Calculated properties

Crystal & Case & Method & Remark & Al 2p3/2 core ionization energy (vacuum-level reference, calibrated using one measured peak) [eV] \\
\hline
(1-102) face of alpha-phase Al$_2$O$_3$, hydroxylated to 4.1 terminally bound and 4.1 bridge-bonded OH per nm² & surface Al atom (bonded to 5 O; 1.8 Å below the surface's top heavy atom; one of 5 alike) & r2SCAN ΔSCF on r2SCAN+rVV10 geometries & its calibration, in a metal, may not carry over & 79.44 \\